First-principles data

| compound | space group | system | functional | R(589 nm) [%] | index of refraction n for 589 nm light | imaginary part of the refractive index at 589 nm | index of refraction n for 193 nm light | imaginary part of the refractive index at 193 nm |
|---|---|---|---|---|---|---|---|---|
| BaCo2Cl6 | P-31m | - | DFT-r2SCAN | 11.17 | 2.002 | 0.052 | 2.136 | 0.307 |
| Co₃Hf₂Si₄ | P-3m1, no. 164 | - | DFT-r2SCAN | 43.61 | 3.179 | 2.255 | 2.031 | 2.976 |
| Au5Sn | R32 | - | revTPSS | 70.08 | 1.722 | 3.952 | 1.570 | 1.686 |
| AlNi₃Si₂ | P4/mmm, no. 123 | at 2.5 GPa | rSCAN | 55.01 | 2.849 | 3.242 | 2.971 | 2.705 |
| Ti₂LaBaN₅ | P4/mmm, no. 123 | uniaxial strain ∥ [001]: +1.5%, transverse dimensions constant | DFT-PBEsol | 28.65 | 2.927 | 0.994 | 2.062 | 1.248 |
| CaMg2Ag4 | I4/mmm | on the lattice of BaMg2Ag4 | DFT-PBEsol | 81.13 | 0.880 | 3.889 | 0.679 | 1.301 |
| Hf6CrSn2 | P-62m | +3.6% biaxial strain in the (10-10) plane | DFT (LDA) | 49.10 | 3.226 | 2.737 | 1.703 | 2.174 |
| Au₃Sc₂Y | P4/mmm, no. 123 | - | OFR2 | 41.12 | 1.483 | 1.977 | 1.559 | 2.419 |